With TM, we obtain for WAl5 (R32) a formation energy from the elements of -0.15 eV/atom.

With TASK, we obtain for InAl5SbAs5 (P3m1) a threshold energy for strong absorption (10 per micrometer) of 3.511 eV, a reflectance at 589 nm of 24.13 %, a n at 589 nm of 2.931, an optical constant k at λ = 589 nm of 0.012, a n at 193 nm of 2.013 and an optical constant k at λ = 193 nm of 2.688.